Simulation summary

Within DFT (PBE), C11b NbSi2 (I4/mmm) is found to have an electronic density of states near the Fermi level (within about 0.2 eV) of 0.314 states/eV per atom and a ⟨v_F⟩ of 6.766 10⁵ m/s.
Within DFT (PBE), Zn3CTe (Pmmm, No. 47) is found to have an electronic density of states near the Fermi level (within about 0.2 eV) of 0.208 states/eV per atom.
When unstrained Ni3Fe (phase not stated) is measured, the ordered moment is 2.97 μB (for Fe, ordered alloy, order about 0.9 assumed, neutron diffraction). Ni3Fe (Pmmn, No. 59) (+3% biaxial strain in the (001) plane) was studied in DFT (PBE), where its electronic density of states near the Fermi level (within about 0.2 eV) equals 0.984 states/eV per atom, its spin polarisation in the vicinity of the Fermi level equals -66.76 %, its max. atomic spin moment m_s equals 2.857 Bohr magnetons, its E_strain equals 19.43 meV per atom and its ⟨σ_∥⟩ (tension positive) equals 8.989 GPa.
Within PBE+U, GdRh5 (P6/mmm, No. 191) (on the lattice of GdCo5) is found to have an electronic density of states near the Fermi level (within about 0.2 eV) of 0.864 states/eV per atom and a spin polarisation in the vicinity of the Fermi level of 1.66 %.
AlLa (Pm-3m) was studied in DFT (PBEsol), where its electronic density of states near the Fermi level (within about 0.2 eV) equals 0.451 states/eV per atom, its ⟨v_F⟩ equals 4.079 10⁵ m/s, its G_H equals 32.56 GPa, its isotropic Young's modulus in the Voigt–Reuss–Hill (VRH) scheme equals 81.51 GPa, its C11 equals 75.03 GPa and its C12 equals 44.52 GPa.
BaReBi2 (I-4m2, No. 119) was studied in DFT (LDA), where its electronic density of states near the Fermi level (within about 0.2 eV) equals 0.835 states/eV per atom.
ordered Ta0.5Nb1.5Se3 (Pm, No. 6) was studied in PW91+SOC, where its electronic density of states near the Fermi level (within about 0.2 eV) equals 0.423 states/eV per atom.
MoIr3 (Pm-3m) was studied in DFT (PBE), where its electronic density of states near the Fermi level (within about 0.2 eV) equals 0.821 states/eV per atom and its ⟨v_F⟩ equals 4.499 10⁵ m/s.
AlB2-type VB2 (P6/mmm, No. 191) (at 16 GPa) was studied in DFT (r2SCAN), where its electronic density of states near the Fermi level (within about 0.2 eV) equals 0.353 states/eV per atom and its ⟨v_F⟩ equals 5.456 10⁵ m/s.
Within DFT (PBEsol), TiNbGe2 (Cmmm, No. 65) (-1% biaxial strain in the (001) plane) is found to have an electronic density of states near the Fermi level (within about 0.2 eV) of 0.528 states/eV per atom, a ⟨v_F⟩ of 4.256 10⁵ m/s, an E_strain of 1.684 meV per atom and a ⟨σ_∥⟩ (tension positive) of -1.825 GPa.
Within DFT (PBEsol), FeNiN (P4/mmm) (+0.5% biaxial strain in the (001) plane) is found to have an electronic density of states near the Fermi level (within about 0.2 eV) of 0.735 states/eV per atom, a ⟨v_F⟩ of 2.730 10⁵ m/s, a spin polarisation in the vicinity of the Fermi level of -11.79 %, a max. atomic spin moment m_s of 2.125 Bohr magnetons, an E_strain of 0.729 meV per atom and a ⟨σ_∥⟩ (tension positive) of 2.468 GPa.
VHfSSe3 (P3m1, No. 156) (+2% uniaxial strain along [11-20]) was studied in RPBE, where its electronic density of states near the Fermi level (within about 0.2 eV) equals 0.323 states/eV per atom, its spin polarisation in the vicinity of the Fermi level equals 71.36 % and its max. atomic spin moment m_s equals 1.213 Bohr magnetons.